* the gas-phase dissociative electron attachment e⁻ + NiMe2 → NiMe⁻ + CH3: ωB97M-V//ωB97X-D3(BJ) (remark: not checked against measurements; a ground state's spin is unsure) thermochemical threshold energy at 0 K 1.44 eV
* polar dissociation of an isolated MoH4 molecule by electron impact to isomerized MoH3⁺ and H⁻: CCSD(T)//ωB97X-D3(BJ) (remark: not checked against measurements) thermochemical threshold energy at 0 K 9.21 eV
* electron-induced heterolytic cleavage of gas-phase SrBr into the Sr cation and the Br anion: PBE0-D3(BJ)//ωB97X-D3(BJ) (remark: not checked against measurements) thermochemical threshold energy at 0 K 6.13 eV
* electron-induced heterolytic cleavage WF2Cl3 → WF2Cl2⁺ + Cl⁻ in the gas phase: r²SCAN-D4//ωB97X-D3(BJ) (remark: not checked against measurements) thermochemical threshold energy at 0 K 8.03 eV
* gas-phase dissociative electron attachment e⁻ + SnCl4(OMe2) → SnCl4⁻ + Me2O: ωB97M-V//ωB97X-D3(BJ) (remark: not checked against measurements) thermochemical threshold energy at 0 K -2.03 eV
* the gas-phase dissociative electron attachment e⁻ + SnClBr3 → SnBr3 + Cl⁻: ωB97M-V//ωB97X-D3(BJ) (remark: not checked against measurements) thermochemical threshold energy at 0 K -0.10 eV
* ionizing electron–Pt(C2H4)(CO)3 collision in the gas phase that yields the Pt(CO)3 cation, a neutral C2H4 fragment and 2 free electrons: r²SCAN-D4//ωB97X-D3(BJ) (remark: not checked against measurements) thermochemical threshold energy at 0 K 9.15 eV
* gas-phase dissociative electron attachment e⁻ + CoCl2(NMe3) → CoCl(NMe3)⁻ + Cl: B2GP-PLYP-D3(BJ)//ωB97X-D3(BJ) (remark: not checked against measurements) thermochemical threshold energy at 0 K 3.74 eV
* the gas-phase dissociative ionization e⁻ + PhNO2 → C6H4NO2 (SMILES O=[N+]([O-])c1[c]cccc1) + H⁺ + 2 e⁻, parent molecule: nitrobenzene: CCSD(T)//ωB97X-D3(BJ) thermochemical threshold energy at 0 K 18.52 eV
* gas-phase dissociative ionization e⁻ + GaMe(SH) → Ga(SH) + CH3⁺ + 2 e⁻: ωB97M-V//ωB97X-D3(BJ) (remark: not checked against measurements) thermochemical threshold energy at 0 K 10.85 eV
* gas-phase dissociative ionization e⁻ + Mo(cod)(CO)3 → Mo(CO)3⁺ + cod + 2 e⁻, cod: 1,5-cyclooctadiene: ωB97M-V//ωB97X-D3(BJ) (remark: not checked against measurements; far from the other functionals) thermochemical threshold energy at 0 K 10.02 eV
* gas-phase dissociative electron attachment e⁻ + ZrCl3(Me-amd) → ZrCl3⁻ + Me-amd, Me-amd: N,N'-dimethylacetamidinato: r²SCAN-D4//ωB97X-D3(BJ) (remark: not checked against measurements; a ground state's spin is unsure) thermochemical threshold energy at 0 K 3.26 eV
* gas-phase dissociative ionization e⁻ + Ru(CO)3(NMe3) → Ru(CO)2(NMe3) + CO⁺ + 2 e⁻: B2GP-PLYP-D3(BJ)//ωB97X-D3(BJ) (remark: not checked against measurements) thermochemical threshold energy at 0 K 15.77 eV
* gas-phase dissociative electron attachment e⁻ + AuMe(PH3) → AuMe⁻ + PH3: CCSD(T)//ωB97X-D3(BJ) (remark: not checked against measurements) thermochemical threshold energy at 0 K 0.81 eV
* gas-phase dissociative ionization e⁻ + SiF2(NEt2) → SiF2⁺ + NEt2 + 2 e⁻: B2GP-PLYP-D3(BJ)//ωB97X-D3(BJ) (remark: not checked against measurements) thermochemical threshold energy at 0 K 12.72 eV
* gas-phase dissociative electron attachment e⁻ + tBuSH → tBu + SH⁻, parent molecule: tert-butanethiol: r²SCAN-D4//ωB97X-D3(BJ) (remark: not checked against measurements) thermochemical threshold energy at 0 K 0.54 eV